Q: What does ωB97M-V//r2SCAN+rVV10 give for the reaction Si3H8 → SiH(SiH3)2* + H* on a-HfO2 slab with 6.7 surface OH per nm² (slab cell with a surface area of 1.19 nm²) (remark: r2SCAN+rVV10 missed its lab check on barriers; one patch of a glass that a learned potential made)?
A: The energy barrier with respect to the adsorbed state is 1.22 eV and the transition-state energy referenced to the reactants at infinite separation is 0.33 eV.